Computed values

According to r2SCAN ΔSCF on r2SCAN+rVV10 geometries, a C atom (in a molecule with no bond to the surface; bonded to 2 H, O and C; one of 4 alike) of intact adsorbed Si(OEt)4 on SiO2(101) (α-cristobalite, OSiMe3: 2.4 nm⁻², OH: 2.4 nm⁻²) (surface coverage 0.61 nm⁻²) (remark: not checked against measurements; one of several forms of this termination) has a ΔBE C 1s vs. C bonded to 2 H, O and C in Si(OEt)4(g) of -0.64 eV, an initial-state part of the C 1s shift (relative to C bonded to 2 H, O and C in gaseous Si(OEt)4) of 0.24 eV and a final-state (screening) part of the C 1s shift (relative to C bonded to 2 H, O and C in gaseous Si(OEt)4) of -0.88 eV.

At the r2SCAN ΔSCF on r2SCAN+rVV10 geometries level, a C atom (bonded to H, O and 2 C) of intact adsorbed iPrOH on clean (001) face of HfO2 in the monoclinic phase (surface coverage 0.95 nm⁻²) (remark: not checked against measurements; the surface is metastable, as it has a lower form; at best metastable, as a reacted form is lower; a bond of the surface opens) shows a C 1s BE shift referenced to C bonded to H, O and 2 C in gas-phase iPrOH of 0.43 eV, an initial-state part of the C 1s shift (relative to C bonded to H, O and 2 C in gaseous iPrOH) of 1.67 eV and a final-state (screening) part of the C 1s shift (relative to C bonded to H, O and 2 C in gaseous iPrOH) of -1.24 eV.